DFT results

Crystal; Space group; System; Theory; Result
tetragonal NaK₂GeOF₅; I4mm, no. 107; -; r2SCAN; hole mass (harmonic mean over directions) 2.584 m_e
Zn4O3Te; I-42m; -; MACE-MPA-0 (machine-learned potential); formation energy -1.10 eV per atom
TiNbPtSi3; Amm2; -; PET-OMat-S (machine-learned potential); bulk modulus 140 GPa
rhombohedral Cd₂Hg₃S₅; R3m, no. 160; -; HSE06; "density 6.336 g/cm³; mean distance to the nearest neighbour 2.560 Å; lattice constant a 4.183 Å; lattice constant c 51.22 Å; mean distance from the Cd site to its 4 nearest neighbours 2.555 Å"
In4AlP2Sb3; C2; -; PET-OMAD-S (machine-learned potential); formation energy -0.14 eV per atom
tetragonal Ni₂NbZrSi₄; P4mm, no. 99; -; vdW-DF3-opt2; volume 14.4 Å³ per atom
orthorhombic SnCa₃F₂; Cmcm, no. 63; 1 GPa; GW (G₀W₀@PBEsol); theoretical band gap 1.68 eV
VMo2O8; P-3m1; -; PBEsol; "density of states within about 0.4 eV of the Fermi level 0.274 states/eV per atom; spin polarisation near the Fermi level 70.34 %; largest spin moment on one atom 0.796 μB"
tetragonal CoFe₄Mn₄; I4/mmm, no. 139; -; MS-PBEl; theoretical band gap 0.00 eV
WV3S2Se6; P3m1; -; MGGAC; "density of states within about 0.4 eV of the Fermi level 0.210 states/eV per atom; spin polarisation near the Fermi level 6.04 %; largest spin moment on one atom 1.149 μB"
orthorhombic Pb₃SnAl₂Fe₆; Imm2, no. 44; 9 GPa; HSE06; "density of states within about 0.4 eV of the Fermi level 0.328 states/eV per atom; spin polarisation near the Fermi level -3.75 %; largest spin moment on one atom 2.845 μB"
orthorhombic Ca₂CO₄; Pnma, no. 62; -; sX-LDA; theoretical smallest direct gap 5.234 eV
tetragonal RuCaBa₂Se₆; I4/m, no. 87; +1.2% (001) biaxial strain; HSE06; largest spin moment on one atom 0.007 μB
Y4Ir7Pb6; Im-3m; +1% uniaxial strain along [001]; r2SCAN; volume 20.6 Å³ per atom
tetragonal Mo₂Zr₅; I4/mmm, no. 139; lattice parameters set to Nb₅Mo₂ values; HSE06; theoretical band gap 0.00 eV
cubic RhFeCrGe; F4̄3m, no. 216; -; mBEEF; volume 12.5 Å³ per atom